[DD-r2SCAN] monoclinic HfO2 (space group P2_1/c, #14), H-W pair (H_i–W_Hf), total magnetic moment 1 μB for q = 0 and 2 μB for q = -1 (remark: the host also self-traps holes; such values missed their lab check): Eem for hole capture at q = -1 (vertical, if radiative) = 3.63 eV, vertical optical ionization energy, hole to the valence band, initial charge state 0 = 6.31 eV
[DD-r2SCAN] molybdenite (MoS2) (space group P6_3/mmc, #194), vacancy on the S sublattice (V_S), total magnetic moment 0 μB for q = 0 and 1 μB for q = -1 (remark: may be a broken-symmetry spin state; such values missed their lab check): Eem for electron capture at q = 0 (vertical, if radiative) = 0.53 eV, vertical optical transition energy for electron ionization at q = -1 = 0.70 eV, Eem for hole capture at q = -1 (vertical, if radiative) = 0.66 eV, vertical optical ionization energy, hole to the valence band, initial charge state 0 = 0.83 eV
[HISS] ordered Hf0.5Zr0.5O2 (space group Pc, #7), oxygen divacancy (V_O–V_O), first O site with 2 Hf and 2 Zr neighbours (average 2.19 Å), second O site with 2 Hf and 2 Zr neighbours (average 2.19 Å), total moment 1 μB in the +1 charge state and 0 μB in the 0 state, +1 state in a metastable structure (remark: the host also self-traps holes; such values missed their lab check): Eem for hole capture at q = 0 (vertical, if radiative) = 3.74 eV, vertical optical ionization energy, hole to the valence band, initial charge state +1 = 5.40 eV
[hybrid DFT (HSE06)] zinc-blende AlAs (space group F-43m, #216), vacancy on the Al sublattice (V_Al), total magnetic moment 3 μB for q = 0 and 2 μB for q = -1 (remark: the spin is unsure; such energies were too low in their lab check): Eem for electron capture at q = 0 (vertical, if radiative) = 1.05 eV, vertical optical transition energy for electron ionization at q = -1 = 1.61 eV, Eem for hole capture at q = -1 (vertical, if radiative) = 0.47 eV, vertical optical ionization energy, hole to the valence band, initial charge state 0 = 1.03 eV
[HISS] wurtzite AlN, substitutional Au on the Al site (Au_Al), total magnetic moment 3 μB for q = +1 and 2 μB for q = 0 (remark: such values missed their lab check): Eem for electron capture at q = +1 (vertical, if radiative) = 4.52 eV, vertical optical transition energy for electron ionization at q = 0 = 5.66 eV, Eem for hole capture at q = 0 (vertical, if radiative) = 0.96 eV, vertical optical ionization energy, hole to the valence band, initial charge state +1 = 2.10 eV
[DFT (r2SCAN)] bixbyite In2O3 (space group Ia-3), N on O's site next to interstitial H, net spin 1 μB at charge +1 and 0 μB at charge 0, in a metastable form at charge 0 (remark: one charge is never the lowest (negative U); the host also self-traps holes; such energies were too low in their lab check): Eem for hole capture at q = 0 (vertical, if radiative) = 0.13 eV
[HISS] cubic BAs (space group F-43m), Ni on B's site, net spin 2 μB at charge -1 and 1 μB at charge -2 (remark: such values missed their lab check): Eem for electron capture at q = -1 (vertical, if radiative) = 0.24 eV, vertical optical transition energy for electron ionization at q = -2 = 0.51 eV, Eem for hole capture at q = -2 (vertical, if radiative) = 1.63 eV, vertical optical ionization energy, hole to the valence band, initial charge state -1 = 1.91 eV
[DFT (r2SCAN)] m-ZrO2, substitutional As on the O site (As_O), O site with 4 Zr ligands, mean bond length 2.21 Å, net spin moment 0 μB when the charge is +5 and 1 μB when it is +4, metastable geometry at charge +5 (remark: it has rearranged away from the named sites; one charge is never the lowest (negative U); an unsure charge correction; such energies were too low in their lab check): Eem for electron capture at q = +5 (vertical, if radiative) = 0.72 eV
[HISS] wurtzite ZnO (space group P63mc), Cu on Zn's site, net spin 2 μB at charge +1 and 1 μB at charge 0 (remark: such values missed their lab check): Eem for electron capture at q = +1 (vertical, if radiative) = 2.32 eV, vertical optical ionization energy, hole to the valence band, initial charge state +1 = 1.15 eV
[HISS] alpha-quartz SiO2 (space group P3221), P on Si's site next to Sn on Si's site, net spin 1 μB at charge 0 and 0 μB at charge -1, in a metastable form at charge -1 (remark: such values missed their lab check): Eem for electron capture at q = 0 (vertical, if radiative) = 1.21 eV, vertical optical transition energy for electron ionization at q = -1 = 4.54 eV, Eem for hole capture at q = -1 (vertical, if radiative) = 4.44 eV, vertical optical ionization energy, hole to the valence band, initial charge state 0 = 7.76 eV
[HISS] monoclinic InGaZnO4 (space group P2/m, #10), vacancy-Ga pair (V_In–Ga_Zn), with an ordered cation distribution, In sublattice site surrounded by 6 O at 2.19 Å on average, net spin moment 1 μB when the charge is +1 and 2 μB when it is 0, in a metastable geometry when it is +1 (remark: may be a broken-symmetry spin state; one charge is never the lowest (negative U); the same atoms are lower as another defect; such values missed their lab check): Eem for electron capture at q = +1 (vertical, if radiative) = 1.38 eV, vertical optical ionization energy, hole to the valence band, initial charge state +1 = 2.67 eV
[HISS] diamond cubic Si (space group Fd-3m), Pt on Si's site next to interstitial Si, net spin 1 μB at charge +1 and 0 μB at charge 0 (remark: it has rearranged away from the named sites; such values missed their lab check): Eem for electron capture at q = +1 (vertical, if radiative) = 1.09 eV, vertical optical transition energy for electron ionization at q = 0 = 1.40 eV, vertical optical ionization energy, hole to the valence band, initial charge state +1 = 0.33 eV
[DD-r2SCAN] theta-Al2O3, vacancy on the Al sublattice (V_Al), Al sublattice position coordinated by 4 O atoms, mean separation 1.77 Å, total spin magnetization 1 μB (charge state -2), 0 μB (charge state -3) (remark: an unsure charge correction; such values missed their lab check): Eem for electron capture at q = -2 (vertical, if radiative) = 3.36 eV, vertical optical transition energy for electron ionization at q = -3 = 6.54 eV, Eem for hole capture at q = -3 (vertical, if radiative) = 2.11 eV, vertical optical ionization energy, hole to the valence band, initial charge state -2 = 5.29 eV
[DD-r2SCAN] cubic Sc2O3 (space group Ia-3), vacancy of Sc, on the Sc site with 6 O neighbours at a mean 2.12 Å, net spin 1 μB at charge 0 and 0 μB at charge -1 (remark: one charge is never the lowest (negative U); such values missed their lab check): Eem for electron capture at q = 0 (vertical, if radiative) = 2.57 eV, vertical optical transition energy for electron ionization at q = -1 = 5.78 eV, Eem for hole capture at q = -1 (vertical, if radiative) = 0.93 eV, vertical optical ionization energy, hole to the valence band, initial charge state 0 = 4.14 eV
[DFT (r2SCAN)] 4H-SiC, H-Cl pair (H_i–Cl_C), at the h site of C, total magnetic moment 1 μ_B for q = +1 and 0 μ_B for q = 0, metastable configuration for q = +1 (remark: depends on the cell's size; such energies were too low in their lab check): Eem for electron capture at q = +1 (vertical, if radiative) = 0.20 eV, vertical optical transition energy for electron ionization at q = 0 = 0.91 eV, Eem for hole capture at q = 0 (vertical, if radiative) = 1.70 eV, vertical optical ionization energy, hole to the valence band, initial charge state +1 = 2.40 eV
[hybrid DFT (HSE06)] diamond (C), substitutional Mg atom (Mg_C), total magnetic moment 2 μB for q = 0 and 1 μB for q = -1 (remark: such energies were too low in their lab check): Eem for electron capture at q = 0 (vertical, if radiative) = 3.08 eV, vertical optical transition energy for electron ionization at q = -1 = 3.33 eV, Eem for hole capture at q = -1 (vertical, if radiative) = 1.97 eV, vertical optical ionization energy, hole to the valence band, initial charge state 0 = 2.22 eV
[DD-r2SCAN] hexagonal La2O3 (space group P-3m1, #164), substitutional Cr on the La site (Cr_La), total magnetic moment 0 μB for q = +3 and 1 μB for q = +2 (remark: such values missed their lab check): Eem for electron capture at q = +3 (vertical, if radiative) = 3.67 eV
[DD-r2SCAN] rutile SnO2 (space group P42/mnm), Sc on Sn's site, net spin 2 μB at charge +1 and 1 μB at charge 0 (remark: such values missed their lab check): Eem for electron capture at q = +1 (vertical, if radiative) = 1.62 eV, vertical optical ionization energy, hole to the valence band, initial charge state +1 = 2.37 eV
[DD-r2SCAN] diamond-cubic Ge, Sn-S pair (Sn_Ge–S_Ge), total magnetic moment 1 μB for q = +1 and 0 μB for q = 0 (remark: it has rearranged away from the named sites; such values missed their lab check): Eem for electron capture at q = +1 (vertical, if radiative) = 0.19 eV, vertical optical ionization energy, hole to the valence band, initial charge state +1 = 0.51 eV
[HISS] wurtzite GaN (space group P63mc), S on N's site next to a vacancy of N, net spin 0 μB at charge +2 and 1 μB at charge +1 (remark: the pair isn't bound at some charges; such values missed their lab check): Eem for electron capture at q = +2 (vertical, if radiative) = 0.37 eV, vertical optical transition energy for electron ionization at q = +1 = 2.03 eV, Eem for hole capture at q = +1 (vertical, if radiative) = 2.03 eV, vertical optical ionization energy, hole to the valence band, initial charge state +2 = 3.69 eV
[HISS] beta-Ga2O3 (space group C2/m, #12), H-N pair (H_i–N_O), O site with 3 Ga ligands, mean bond length 1.87 Å, net spin moment 1 μB when the charge is +1 and 0 μB when it is 0, metastable geometry at charge 0 (remark: one charge is never the lowest (negative U); such values missed their lab check): Eem for electron capture at q = +1 (vertical, if radiative) = 0.84 eV, vertical optical transition energy for electron ionization at q = 0 = 3.23 eV
[hybrid DFT (HSE06)] cubic ZnS, substitutional Ag on the Zn site (Ag_Zn), total magnetic moment 2 μB for q = +1 and 1 μB for q = 0 (remark: such energies were too low in their lab check): Eem for electron capture at q = +1 (vertical, if radiative) = 3.16 eV, vertical optical ionization energy, hole to the valence band, initial charge state +1 = 0.21 eV
[HISS] cubic Y2O3 (space group Ia-3), Mn on Y's site, on the Y site with 6 O neighbours at a mean 2.28 Å, net spin 3 μB at charge +1 and 4 μB at charge 0 (remark: such values missed their lab check): Eem for electron capture at q = +1 (vertical, if radiative) = 2.52 eV, vertical optical transition energy for electron ionization at q = 0 = 5.86 eV
[DD-r2SCAN] Si2N2O (space group Cmc21), Co on Si's site, net spin 6 μB at charge +1 and 5 μB at charge 0 (remark: such values missed their lab check): Eem for electron capture at q = +1 (vertical, if radiative) = 5.93 eV, vertical optical transition energy for electron ionization at q = 0 = 7.76 eV, Eem for hole capture at q = 0 (vertical, if radiative) = 0.29 eV, vertical optical ionization energy, hole to the valence band, initial charge state +1 = 2.12 eV